Calculated properties

Within r2SCAN, CsKTl2Se4 in I422 (I422 order with 33% unlike pairs) is found to have a configurational energy relative to the ordered I422 structure containing 100% unlike pairs of -5.362 meV atom⁻¹.